{"compound": "wurtzite AlN alloyed with Mg and V at 4.17% and 2.08% of the cation sites, respectively", "system": "stress-free, one quasi-random Al45Mg2VN48 cell", "method": "DFT (LDA)", "open-circuit LA velocity along c, v_L^D [km/s]": 10.62}
{"compound": "wurtzite AlN alloyed with Mg and Ge at 4.17% and 4.17% of the cation sites, respectively", "system": "stress-free, one quasi-random Al44Mg2Ge2N48 cell", "method": "DFT-HSE06", "open-circuit LA velocity along c, v_L^D [km/s]": 10.86}
{"compound": "wurtzite AlN alloyed with Ca and Ti at 4.17% and 4.17% of the cation sites, respectively", "system": "stress-free, one quasi-random Al44Ca2Ti2N48 cell", "method": "DFT (LDA)", "open-circuit LA velocity along c, v_L^D [km/s]": 10.28}
{"compound": "wurtzite AlN alloyed with In at 33.3% of the cation sites", "system": "(0001) film at +1% biaxial strain, one quasi-random Al32In16N48 cell", "method": "DFT (LDA)", "remark": "not checked against measurements", "open-circuit LA velocity along c, v_L^D [km/s]": 8.21}
{"compound": "wurtzite AlN with Ca on 16.7% of the cation sites and Ti on 16.7% of the cation sites", "system": "stress-free, one quasi-random Al32Ca8Ti8N48 cell", "method": "r2SCAN+rVV10", "open-circuit LA velocity along c, v_L^D [km/s]": 8.89}
{"compound": "wurtzite Al0.67Sc0.33N doped with Mg on 12.5% of cation sites and charge-compensated by vacancies on 4.17% of the N sites", "system": "stress-free, one quasi-random Al26Sc16Mg6N46 cell", "method": "DFT-HSE06", "open-circuit LA velocity along c, v_L^D [km/s]": 8.13}
{"compound": "wurtzite Ga0.75Sc0.25N alloyed with B at 2.08% of the cation sites", "system": "stress-free, one quasi-random Ga35Sc12BN48 cell", "method": "DFT-PBEsol", "remark": "not checked against measurements", "open-circuit LA velocity along c, v_L^D [km/s]": 7.17}
{"compound": "wurtzite AlN alloyed with Zn and Zr at 8.33% and 8.33% of the cation sites, respectively", "system": "(0001) film at +2% biaxial strain, one quasi-random Al40Zn4Zr4N48 cell", "method": "DFT-r2SCAN", "remark": "not checked against measurements", "open-circuit LA velocity along c, v_L^D [km/s]": 9.22}